{"formula": "rock-salt InTe", "case": "-2% [110] uniaxial strain", "xc": "GGA-PBEsol", "reflectance at 589 nm [%]": 54.08, "refractive index at 589 nm": 4.766, "extinction coefficient at 589 nm": 2.876, "refractive index at 193 nm": 1.198, "extinction coefficient at 193 nm": 2.217}
{"formula": "Ba₆K₃SbP₂O₃", "sg": "C2/m", "xc": "HLE16", "mean electron effective mass [m_e]": 0.38}
{"formula": "V₂HfN₃", "sg": "P2₁/m", "xc": "MACE-MPA-0 (machine-learned potential)", "formation energy [eV/atom]": -1.28}
{"formula": "CuAg₂CaF₈", "sg": "I4̄", "case": "lattice fixed to that of BaAg₂CuF₈", "xc": "DFT-LDA", "density of states within about 0.4 eV of the Fermi level [states/eV per atom]": 0.443, "largest spin moment on one atom [μB]": 0.000}
{"formula": "PtRh₅Fe₂", "sg": "I4/mmm", "xc": "PET-OMat-S (machine-learned potential)", "formation energy [eV/atom]": -0.07}
{"formula": "SnThTe₃", "sg": "P2₁/m", "xc": "MACE-MPA-0 (machine-learned potential)", "remark": "without LO-TO splitting", "highest zone-center phonon frequency [cm-1]": 131}
{"formula": "Ti2Fe2In", "sg": "P4/mbm", "xc": "PET-OMat-S (machine-learned potential)", "volume [Å³/atom]": 15.4}
{"formula": "VCu3", "sg": "Pmmn", "xc": "r²SCAN", "density of states within about 0.2 eV of the Fermi level [states/eV per atom]": 0.497, "energy relative to the P4/mmm structure [meV/atom]": 89.68}
{"formula": "PbGe₂Br₆", "sg": "C2/m", "xc": "rSCAN", "remark": "doubtful: it includes the strain energy of another functional's geometry", "formation energy [eV/atom]": -0.83}
{"formula": "ordered Zr₀.₅Ti₀.₅B", "sg": "P2₁/c", "xc": "GGA-PBEsol", "density of states within about 0.4 eV of the Fermi level [states/eV per atom]": 0.600}
{"formula": "Sn₂TiSc₃N₂", "sg": "P3m1", "case": "(0001) plane strained biaxially by -1.6%", "xc": "HSE", "volume [Å³/atom]": 15.7}
{"formula": "C₆H₂Cl₄", "sg": "P2₁/c", "xc": "DFT-LDA", "mean electron effective mass [m_e]": 2.87}
{"formula": "Ra₂SH₂", "sg": "I4/mmm", "xc": "r²SCAN", "onset of strong absorption (10 per μm) [eV]": 3.740, "reflectance at 589 nm [%]": 14.89, "refractive index at 589 nm": 2.257, "extinction coefficient at 589 nm": 0.000, "refractive index at 193 nm": 2.006, "extinction coefficient at 193 nm": 1.461}
{"formula": "KBiSTe", "sg": "R3m", "xc": "DFT-LDA", "volume [Å³/atom]": 30.1}
{"formula": "ZrMo₄STe₉", "sg": "Cm", "xc": "GAM", "remark": "doubtful: it includes the strain energy of another functional's geometry", "formation energy [eV/atom]": -0.04}
{"formula": "CaNa2I4", "sg": "C2/m", "xc": "PET-MAD-S 1.6 (machine-learned potential)", "lowest optical phonon at the zone centre (negative if imaginary) [cm⁻¹]": 20.95}